Calculated properties

With HSE, we obtain for O_i in wurtzite GaN (charge -1, spin 1/2, about Cs symmetry, nucleus: Ga with 4 N at 1.94 to 2.01 Å and 1 O at 2.11 Å, 1.94 Å from the atom with the most spin, mean of 2 alike) (remark: this charge is never the stable one; the isotropic part lacks core polarization) an isotropic hyperfine parameter a(⁶⁹Ga) of -57.9 MHz and a ⁶⁹Ga anisotropic hyperfine parameter b (A∥ = a + 2b) of 2.38 MHz.